Simulation summary

| Formula | Symmetry | Case | Method | Result |
|---|---|---|---|---|
| W5B4C3 | P-6m2 | (21-30) surface plane | DFT-r2SCAN | surface energy 3.95 J m-2 |
| GaYLuSbO7 | C2/c | - | DFT-r2SCAN | bulk elastic modulus 178 GPa |
| HfSc3N4 | Pm-3m | spin-orbit: if heavy | the bands' velocities (r²SCAN, with PBEsol's spin-orbit correction) | plasma frequency ω_p (r²SCAN, with any spin-orbit correction) 5.06 eV |
| SrRh2Bi2 | P21/m | - | DFT-r2SCAN | volume 24.2 A^3/atom |